Simulation summary

compound  symmetry  system  method  remark  result
hydroxylated (0001) surface of α-Al2O3 at a bridging OH coverage of 15.3 nm⁻²  -  band of the O-H stretch of OH bonded to two Al (the higher in wavenumber of 2 such; 3 modes per cell) at the reacting site before the step Ru(dmbd)(CO)3 → Ru(dmbd)(CO)2* + CO (dmbd = 2,3-dimethylbutadiene), 1.4 nm² cell  r²SCAN+rVV10  such values missed their lab check in r2SCAN+rVV10  harmonic freq. (intensity-weighted avg.) 3865 cm⁻¹; anharmonic frequency (Morse estimate) 3678 cm⁻¹; harmonic frequency with H replaced by D 2813 cm⁻¹
near-interface oxygen vacancy in a-La2O3/a-SiO2  -  1.6 Å into the amorphous SiO2 from interface 1, at a site bonded to 2 Si  TASK  one site in one model; shallow levels aren't counted; the defect moves or rebonds away from this site  equilibrium charge state for E_F = E_VBM of a-La2O3 2 e; stable defect charge for the Fermi level at the bottom of the conduction band of amorphous La2O3 0.00 e
α-cristobalite SiO2(101) with 4.9 single silanols per nm²  -  reaction O-SiH(NMe2)2* + MeOH → O-SiH(NMe2)(OMe)* + HNMe2 (co-reactant's ligand exchange; following O-H* + SiH(NMe2)3 → O-SiH(NMe2)2* + HNMe2; the grafted Si is bonded to one O of the surface), 1.63 nm² cell  HSE06-D3(BJ)//r²SCAN+rVV10 with a CCSD(T) cluster correction  r2SCAN+rVV10 missed its lab check on barriers  E(TS) − E(adsorbed reactants) 0.97 eV; transition-state energy relative to the separated reactants 0.19 eV; reverse energy barrier from the product state before desorption 1.03 eV
gaseous Ir(CO)(thf)  -  name: carbonyl(tetrahydrofuran)iridium  ωB97M-V//ωB97X-D3(BJ)  not checked against measurements  electron affinity E(optimized neutral) − E(optimized anion) 0.30 eV
amorphous In-Ga oxide (In:Ga = 3:1)  -  O atom (of a hydroxyl; neighbours In at 2.13 Å (which has 6 O), Ga at 2.20 Å (5 O), In at 2.25 Å (6 O); H at 0.974 Å; 0.97 Å from the defect) at interstitial H (charge +1; as a hydroxyl; nearest metals Ga at 2.2 Å, In at 2.6 Å, In at 2.6 Å, In at 2.7 Å and In at 2.7 Å)  LAK on r²SCAN geometries  such values missed their lab check; a learned potential made the glass  ¹⁷O C_Q -6.30 MHz; quadrupolar asymmetry 0.40
Si-substituted BP (F-43m, P-site dopant fraction 3.12%, dopant concentration 1.3×10²¹ cm⁻³)  -  periodic array of neutral dopants, at the undoped r2SCAN lattice, no spin-orbit coupling  DFT (r2SCAN)  not checked against measurements  valence band maximum relative to the Fermi level 0.334 eV; energy difference between the conduction band edge and the Fermi level (E_c − E_F) 1.655 eV
a-In-Ga-O (cation ratio In:Ga = 1:2)  -  O atom (of a hydroxyl; neighbours Ga at 1.90 Å (which has 4 O), Ga at 1.94 Å (4 O); H at 0.979 Å; 0.98 Å from the defect) at interstitial H (charge +1; as a hydroxyl; nearest metals Ga at 2.4 Å, Ga at 2.4 Å, Ga at 3.0 Å, Ga at 3.1 Å and In at 3.4 Å), 1 eV broadening, energy scale calibrated to ZnO's measured peak  r²SCAN with a full core hole  such values missed their lab check; a learned potential made the glass  rising-edge energy at 0.25 Mb in the O K-edge absorption spectrum 534.59 eV; intensity-weighted mean energy of the O K-edge absorption (528–548 eV) 539.42 eV; location of the 1st of 2 maxima in the O K-edge absorption cross-section 537.0 eV; O K-edge absorption peak energy (2nd of 2 peaks) 543.9 eV
Mo  Im-3m  Cu-P pair (Cu on Mo's site and P on Mo's site), 108-site supercell, 2.64 Å apart, on lattice sites 2.73 Å apart, sharing 3 host neighbours  DFT (r2SCAN)  -  excess relaxation volume of the pair over the two separated defects combined 0.3 Å³; maximum host-atom displacement 0.06 angstrom; Cu Bader charge -0.31 e; minimum Cu-Mo distance 2.72 angstrom; off-center displacement of Cu 0.08 angstrom; P Bader charge -0.98 e
elementary step AlH3(N(CH3)3)(ads) → AlH2(N(CH3)3)(ads) + H(ads) on Ru(0001) bearing a F precoverage of 11.8 nm⁻²  -  1.02 nm² cell  harmonic transition-state theory on r²SCAN+rVV10//rev-vdW-DF2  the same calculation in rev-vdW-DF2 missed its lab check on clean surfaces' barriers; the saddle has no imaginary mode on a rigid slab; any barrier to entering the layer is left out; the saddle is mainly another motion than the bond's breaking; may be too fast, as any rise to the separated fragments isn't counted  log10 of the unblocked reaction probability per gas-surface encounter at 300 °C (no blocking by the layer) 0.0
a-In-Ga-O (cation ratio In:Ga = 2:1)  -  nearest metal to an H on metal at an O vacancy holding two H (charge 0)  r²SCAN ΔSCF  not checked against measurements; a learned potential made the glass; some sites aren't minima in HSE06; some sites include a lasting rearrangement of the glass  Ga 2p binding energy minus its mean value in the defect-free film (averaged over 9 Ga sites) -0.07 eV; Ga 2p BE shift vs. the defect-free film's Ga mean (lowest of 9 Ga sites) -0.38 eV; Ga 2p core-level binding energy shift relative to the Ga average in the defect-free film (maximum over 9 sites where the atom is Ga) 0.39 eV; 1-standard-deviation spread of the Ga 2p XPS chemical shift over the 9 sites at which that atom is gallium 0.25 eV; mean core-level binding-energy shift ΔE_B of Ga 2p (5 sites bonded to 3 O and 1 H, zero at the Ga average of the defect-free film) 0.01 eV; mean core-level binding-energy shift ΔE_B of Ga 2p (4 sites bonded to 4 O and 1 H, zero at the Ga average of the defect-free film) -0.16 eV
reaction Al(C2H5)3* → Al(C2H5)2* + C2H5* on Al/Sc-terminated Al3Sc(111) precovered with 2.5 (MeCp) per nm²  -  2.03 nm² cell  optB88-vdW//rev-vdW-DF2  the same calculation in rev-vdW-DF2 missed its lab check on clean surfaces' barriers; the layer rearranges into a higher form than its reference, and a lower one may exist; may include a further rebuilding of the surface; it binds differently on the clean surface; the clean surface's cell may differ in width  transition-state energy relative to that on the clean surface, both referenced to the gas phase 1.40 eV
MgZnO2 (space group 26, Pmc2₁) with an Mo concentration of 6.6×10²⁰ cm⁻³ on Mg sites (3.12% of them)  -  ordered alloy, periodic array of neutral dopants, at the undoped r2SCAN lattice, site symmetry 1, no spin-orbit coupling  DFT (r2SCAN)  not checked against measurements; another form is close in energy, and other methods may prefer it  calculated mean position of the majority-spin Mo d level in the band gap with respect to the valence band top 1.67 eV; calculated low-energy edge of the majority-spin molybdenum d level in the forbidden gap, referenced to the valence band top 1.56 eV; calculated top of the majority-spin Mo d level in the gap above the valence band edge 1.79 eV; filling of the majority-spin Mo d level in the gap 100 %; molybdenum share of the majority-spin Mo d band in the band gap 76 %
amorphous In-Ga-Zn oxide (In:Ga:Zn = 10:1:1)  -  In atom (with a share of the trapped electrons; neighbours O at 2.11, 2.14, 2.26 and 2.27 Å; nearest metal In at 3.11 Å; 1.75 Å from the defect) at an O vacancy with one H 3.1 Å away (charge -1; as H on metal; the missing O was bonded to 4 In; the metals nearest to the vacant site are In at 1.7 Å, In at 1.9 Å, In at 2.2 Å, In at 3.1 Å and In at 3.7 Å)  LAK ΔSCF on r²SCAN geometries  not checked against measurements; a learned potential made the glass; it may ionize in a larger cell; metals trap two of the electrons, and in HSE06 such forms are almost never as stable as charge +1; without the cell's charged background, about 0.2 eV higher per unit of positive charge  ΔBE(In 3d) relative to the In mean in the defect-free film -0.68 eV
shorted capacitor of tetragonal (P42/nmc) ZrO2 (100) between RuAl(110) electrodes  -  8 cation planes thick, clamped to the polar phase's lattice, pseudocubic indices, fourfold axis in the plane along the polar phase's long axis, CsCl-type RuAl strained to fit the film, abrupt single-domain model  HSE06 band edges on the r²SCAN+rVV10 line-up  this method missed its lab check  electron barrier height averaged over both interfaces 1.56 eV; E_F − E_VBM (mean of both interfaces) 4.19 eV
otherwise hydrogen-terminated Si(110) surface  -  band of the Ge-H stretch of GeH bonded to two Ge and two Si (one mode per cell) at the reacting site after the step GeH3* → GeH* + H2(g) (at two bonded surface atoms (Ge-GeH3 and Ge-H)), 1.3 nm² cell  r²SCAN+rVV10  not checked against measurements; the product may have lower forms  IR band intensity per simulation cell (electric field along the surface normal) 5.6 km/mol
amorphous InGaZnO4 with 6.9 OH per nm²  -  surface O atom (bonded to Ga and In, and to Sn of the adsorbate; 0.4 Å below the adsorbate-free surface's top heavy atom) beside the adsorbed product of the step O-SnMe(NMe2)2* + H2O → O-SnMe(NMe2)(OH)* + HNMe2 (earlier: SnMe(NMe2)3 binds at O-H and loses NMe2 as HNMe2), coverage 0.86 per nm²  r²SCAN on r²SCAN+rVV10 geometries  one small patch, and a learned potential made the glass; the surface is metastable, as it has a lower form; the product may have lower forms  Bader charge on O in the ground state -1.28 e; Bader charge on core-ionised O, counting the hole's positive charge -0.79 e